First-principles data

| formula | space group | system | functional | result |
|---|---|---|---|---|
| K$_2$V$_3$O$_8$ fresnoite(100) slab | - | top layer K, then O and VO | r2SCAN+U | on-site magnetic moment μ of the outermost V atoms 0.01 μ_B |
| LaCoZn$_2$(010) slab | Cmcm, orthorhombic | top layer La, then 2 Zn | r2SCAN meta-GGA | on-site magnetic moment μ of the outermost Co atoms 1.69 μ_B |